First-principles data

| crystal | system | theory | remark | Ta 4f7/2 BE shift from the substrate signal [eV] |
|---|---|---|---|---|
| bare cubic TaN(100), distorted | surface Ta atom (bonded to H and 5 N; 0.5 Å below the adsorbate-free surface's top heavy atom) beside adsorbed atomic H, coverage 0.65 per nm² | PBEsol ΔSCF on r²SCAN+rVV10 geometries | its lab check passed, but had no case like this; the thin slab distorts; the surface is metastable, as it has a lower form; the slab is probably too thin, so it may be 0.4 eV off | -0.40 |
| amorphous Ta2O5 with a surface OH density of 4.7 nm⁻² | surface Ta atom (bonded to 5 O, and to O of the adsorbate; 1.9 Å below the adsorbate-free surface's top heavy atom) beside intact adsorbed EtOH, surface coverage 0.79 nm⁻² | HSE06 ΔSCF on r²SCAN+rVV10 geometries | its lab check passed, but had no case like this; one small patch, and a learned potential made the glass; the surface is metastable, as it has a lower form; less sure for a transition metal in a compound | 0.36 |